Q: What does HSE06 on r²SCAN geometries give for an In atom (bonded to 4 O and 1 H; to 5 O without the defect; 1.35 Å from the defect) at an O vacancy with one H 2.1 Å away (charge -1; as H on metal; the missing O was bonded to 2 In, 1 Ga and 1 Zn; the metals nearest to the vacant site are In at 1.3 Å, In at 2.1 Å, Ga at 2.3 Å, Zn at 2.7 Å and Ga at 3.4 Å) in amorphous InGaZnO4 cooled from the melt at 3 K/ps (remark: such values missed their lab check, which had only other elements; a learned potential made the glass; metals trap two of the electrons, and in HSE06 such forms are almost never as stable as charge +1)?
A: The quadrupole coupling C_Q of ¹¹⁵In is 274 MHz.

Q: What does HSE06 on r²SCAN+rVV10 geometries give for wurtzite-type SrO supercell (16 f.u.) with 4 Be substituting for Sr (one quasi-random structure, cell and atomic positions fully optimized) (remark: not checked against measurements; the wurtzite cell is probably only metastable; the wurtzite cell's phonons weren't tested)?
A: The energy relative to the rock-salt phase is 52.5 meV per formula unit.

Task: estimate the LAK on r²SCAN geometries result for a Ga atom (bonded to 5 O; 2.74 Å from the defect) at interstitial H (charge -1; as a hydroxyl; nearest metals Ga at 2.3 Å, Ga at 2.5 Å, Ga at 2.5 Å, Ga at 2.6 Å and Ga at 2.7 Å) in amorphous phase of In-Ga-Zn-O with 1:4:1 cation stoichiometry (remark: such values missed their lab check; a learned potential made the glass; it may ionize in a larger cell; metals trap two of the electrons, and in HSE06 such forms are almost never as stable as charge +1).
Answer: quadrupole coupling C_Q of ⁷¹Ga -12.2 MHz

Q: What does rev-vdW-DF2//r²SCAN+rVV10 give for the reaction O-H* + (O)2TiCl2* → (O)3TiCl* + HCl (later ligand exchange; following O-H* + TiCl4 → O-TiCl3* + HCl and then O-H* + O-TiCl3* → (O)2TiCl2* + HCl; the grafted Ti is bonded to two O and one OH of the surface) on hydroxylated α-Al2O3(0001), with 15.3 bridging OH per nm² (1.37 nm² cell) (remark: r2SCAN+rVV10 missed its lab check on barriers; a higher saddle may lie on the way; a lower path may exist; the products lie above the transition state; the saddle covers only part of the step)?
A: The activation barrier is 0.39 eV and the overall barrier (largest rise from any state to a later one, desorption included) is 0.98 eV.